Q: What does DD-PBE0 on HSE06 geometries give for Ga on Zr's site next to interstitial F in monoclinic ZrO2 (space group P21/c) (charge -1, spin 1/2, about C1 symmetry, nucleus: Zr with 7 O at 2.09 to 2.29 Å and 1 F at 2.15 Å, 2.22 Å from the atom with the most spin) (remark: this charge is never the stable one; the isotropic part is numerically unsure by about 3 MHz; the isotropic part lacks core polarization)?
A: The isotropic ⁹¹Zr HFCC is 12.0 MHz.